Relaxed structures from a DFT study of Na on Mg's site next to a vacancy of Mg in MgO (Fm-3m)

They can include metastable forms, forms that only their symmetry keeps from distorting, and reference structures, such as a clean host or a free molecule. Many lattices were held, and may come from another functional. Learned potentials proposed many of the starting structures, and made any amorphous part.

A supercell with the defect (78 Mg, 1 Na and 80 O atoms, charge +1, net moment 4 μB), relaxed in HSE06:
159
Lattice="4.2038 8.4076 -8.4076 8.4076 8.4076 4.2038 8.4076 -8.4076 4.2038" pbc="T T T"
O 8.406 4.2 -6.296
Mg 4.206 6.309 -6.308
O 6.307 6.306 -6.299
Mg 8.407 6.308 -6.289
Mg 6.315 8.396 -6.295
O 8.413 8.411 -6.297
Mg 8.413 10.512 -6.295
O 8.411 2.104 -4.205
Mg 10.512 2.11 -4.195
O 12.618 2.119 -4.175
O 2.102 4.206 -4.205
Mg 4.203 4.225 -4.192
O 6.297 4.201 -4.209
Mg 8.402 4.202 -4.203
O 10.516 4.216 -4.208
O 4.196 6.303 -4.193
Mg 6.302 6.308 -4.2
O 8.401 6.305 -4.204
Mg 10.475 6.303 -4.161
O 6.312 8.398 -4.203
Mg 8.397 8.413 -4.2
O 10.528 8.395 -4.192
O 8.422 10.498 -4.203
Mg 10.508 10.504 -4.201
O 12.613 10.497 -4.177
O 10.52 12.608 -4.2
O 12.613 4.169 -2.26
O 8.405 0.003 -2.112
Mg 10.503 -0.011 -2.102
O 12.613 -0.038 -2.113
Mg 12.613 1.971 -2.056
O 2.104 2.103 -2.102
Mg 4.203 2.113 -2.091
O 6.292 2.093 -2.108
Mg 8.405 2.106 -2.101
O 10.531 2.115 -2.102
O 14.695 2.113 -2.101
O 4.201 4.203 -2.103
Mg 6.3 4.2 -2.103
O 8.384 4.2 -2.117
Mg 10.479 4.235 -2.088
Mg 14.748 4.234 -2.09
O 6.294 6.305 -2.102
Mg 8.359 6.305 -2.099
O 10.446 6.306 -2.1
O 14.78 6.305 -2.105
O 8.397 8.413 -2.103
Mg 10.472 8.37 -2.099
O 12.61 8.423 -2.115
Mg 14.752 8.371 -2.1
Mg 8.397 10.51 -2.112
O 10.542 10.494 -2.102
O 14.683 10.493 -2.098
Mg 16.823 10.504 -2.096
Mg 12.613 10.654 -2.102
Mg 10.5 12.629 -2.106
O 12.609 12.646 -2.099
Mg 14.722 12.629 -2.098
Mg 6.303 -2.107 -0.006
O 8.402 -2.102 -0.04
Mg 10.516 -2.1 -0.02
O 2.106 0.001 0.001
Mg 4.204 0.005 0.02
O 6.304 -0.011 -0.002
Mg 8.408 0.013 -0.025
O 10.493 -0.016 -0.002
Mg 12.61 -0.025 0.021
O 12.608 1.99 -0.009
Mg 2.107 2.106 0.01
O 4.204 2.094 0
Mg 6.306 2.095 0
O 8.397 2.087 -0.003
Mg 10.525 2.122 -0.001
Mg 14.695 2.123 0
Mg 4.215 4.202 0.003
O 6.305 4.198 -0.003
Mg 8.389 4.201 -0.001
O 10.404 4.217 -0.014
Na 12.611 4.215 -0.011
O 14.819 4.22 -0.019
Mg 16.836 4.2 -0.002
Mg 6.306 6.311 0.001
O 8.387 6.321 0.002
Mg 10.477 6.293 -0.032
Mg 14.745 6.294 -0.037
O 16.84 6.321 -0.002
Mg 18.928 6.311 -0.002
O 12.609 6.464 0.03
Mg 8.399 8.412 -0.003
O 10.512 8.416 -0.011
O 14.71 8.414 -0.014
Mg 16.827 8.413 -0.001
O 18.93 8.418 0.002
Mg 12.611 8.481 0.02
Mg 10.499 10.513 -0.005
O 12.609 10.516 -0.022
Mg 14.724 10.511 -0.001
Mg 8.413 -2.101 1.958
Mg 6.3 -4.203 2.103
O 8.415 -4.181 2.097
Mg 10.521 -4.202 2.099
O 6.34 -2.101 2.124
O 10.479 -2.104 2.118
Mg 12.614 -2.099 2.113
Mg 6.304 -0.003 2.108
O 8.408 -0.028 2.112
Mg 10.518 0.002 2.101
O 12.603 -0.012 2.119
Mg 14.703 0.009 2.099
O 6.318 2.09 2.106
Mg 8.413 2.112 2.088
O 10.502 2.098 2.106
Mg 12.609 2.12 2.085
O 14.708 2.108 2.1
O 4.231 4.198 2.088
Mg 6.315 4.199 2.101
O 8.403 4.2 2.111
Mg 10.525 4.203 2.08
Mg 14.694 4.202 2.074
O 16.828 4.2 2.103
O 6.319 6.309 2.103
Mg 8.41 6.303 2.094
O 10.533 6.307 2.09
O 14.688 6.306 2.083
Mg 16.814 6.302 2.082
O 18.919 6.306 2.096
O 8.417 8.415 2.105
Mg 10.509 8.401 2.097
O 12.61 8.378 2.087
Mg 14.715 8.401 2.09
O 12.608 4.215 2.216
Mg 12.608 6.261 2.232
Mg 8.412 -4.224 4.131
O 10.513 -4.194 4.197
O 8.411 -2.09 4.191
Mg 10.551 -2.104 4.243
O 12.623 -2.102 4.205
Mg 8.411 0.031 4.173
O 10.494 -0.011 4.216
Mg 12.621 0.007 4.203
O 14.715 0.009 4.205
Mg 10.519 2.104 4.205
O 12.607 2.091 4.223
Mg 14.708 2.108 4.2
O 16.818 2.106 4.2
Mg 8.412 4.223 4.188
O 10.497 4.204 4.222
Mg 12.61 4.185 4.232
O 14.725 4.211 4.217
Mg 16.811 4.192 4.177
O 8.415 6.308 4.194
Mg 10.503 6.302 4.219
Mg 8.413 8.394 4.198
O 12.616 6.316 4.25
Mg 12.662 -2.103 6.309
O 12.626 0.004 6.307
Mg 14.723 0.008 6.306
O 14.729 2.11 6.313
Mg 16.819 2.094 6.291
